At the r2SCAN+rVV10 with HSE06 band edges level, the Fm-3m PbS(100)/Pm-3m BaZrO3(100) heterojunction shows a VBO (PbS − BaZrO3) of 2.34 eV and a CBO (PbS − BaZrO3) of -1.90 eV. At the r2SCAN+rVV10 level, the Pmmn Cu3Sn(021)/Fm-3m TiC(100) interface shows an interface separation energy of 1.90 J/m^2, a smallest cross-interface atomic separation of 1.95 Å and a CPD of -0.115 eV. According to r2SCAN+rVV10, the Fm-3m KCl(100)/I-42d AgAlTe2(110) interface has an interface separation energy of 0.221 J/m^2, a smallest cross-interface atomic separation of 2.23 Å and an interfacial dipole of -1.05 eV. At the r2SCAN+rVV10 level, the Pnnm CaBr2(100)/C2/c SrGeO3(10-1) interface shows an interface separation energy of 0.716 J/m^2, a smallest cross-interface atomic separation of 2.28 Å and an interfacial dipole of 0.964 eV. According to a dielectric-dependent hybrid+SOC, the SrZrxSn1−xO3 (x = 0.5)–SrSnO3 heterointerface (substrate: KTaO3(001)) (remark: this method failed a lab check: barrier for electrons) has a CBO (SrSnO3 − SrZr0.5Sn0.5O3) of -2.30 eV. At the r2SCAN+rVV10 level, Fm-3m ScSe(100) on R-3 CaPtF6(11-20) shows a smallest cross-interface atomic separation of 1.90 Å and an interfacial dipole of -3.18 eV. According to DFT (r2SCAN), Hf2Ti2N3 (C2/m, monoclinic) has an atomic volume of 12.0 Å^3/atom. At the DFT (r2SCAN) level, ZrZn2Sn (P4/mmm, tetragonal) shows an enthalpy of formation of -0.35 eV atom⁻¹.